formula & symmetry & theory & result \\
\hline
hexagonal Dy$_{3}$BeCrS$_{7}$ & P6$_{3}$, No. 173 & DFT-r2SCAN & average Bader volume per Dy atom 15.6 Å^3; average Bader volume per Be atom 2.0 Å^3; average Bader volume per Cr atom 9.4 Å^3; average Bader volume per S atom 25.6 Å^3 \\
RaAsF & Cmcm & r²SCAN+rVV10 & average Bader volume per Ra atom 28.6 Å^3; average Bader volume per As atom 31.8 Å^3; average Bader volume per F atom 15.3 Å^3 \\
Rb3InBr6 & P21/c & r²SCAN+rVV10 & average Bader volume per Rb atom 29.2 Å^3; average Bader volume per In atom 15.1 Å^3; average Bader volume per Br atom 42.9 Å^3 \\
Au5In2Ge & P1 & DFT-r2SCAN & average Bader volume per Au atom 21.0 Å^3; average Bader volume per In atom 18.1 Å^3; average Bader volume per Ge atom 16.7 Å^3 \\
Rb3B6O10Cl & R3m & DFT-r2SCAN & average Bader volume per Rb atom 25.3 Å^3; average Bader volume per B atom 1.4 Å^3; average Bader volume per O atom 15.1 Å^3; average Bader volume per Cl atom 39.6 Å^3 \\
orthorhombic SrIrZn & Imma, No. 74 & DFT-r2SCAN & average Bader volume per Sr atom 17.0 Å^3; average Bader volume per Ir atom 25.1 Å^3; average Bader volume per Zn atom 16.3 Å^3 \\
monoclinic Rb$_{2}$Pb$_{3}$Cl$_{8}$ & C2/m, No. 12 & r²SCAN+rVV10 & average Bader volume per Rb atom 28.5 Å^3; average Bader volume per Pb atom 24.5 Å^3; average Bader volume per Cl atom 36.0 Å^3 \\
Ag5Ga3 & Pmm2 & DFT-r2SCAN & average Bader volume per Ag atom 17.5 Å^3; average Bader volume per Ga atom 16.2 Å^3 \\